DFT results

Ag2MoBr6 in P-31c was studied in HSE, where its calculated least direct gap equals 0.27 eV.

Na$_{2}$BaSi$_{2}$O$_{6}$ in P2$_{1}$ was studied in HSE, where its calculated least direct gap equals 6.16 eV.